Simulation summary

InSb2Se4 [C2/m, #12], C2/m order with 47% unlike pairs; OFR2 (remark: doubtful: it includes the strain energy of another functional's geometry); total energy with respect to the C2/m configuration with 40% unlike-atom pairs -0.192 meV/atom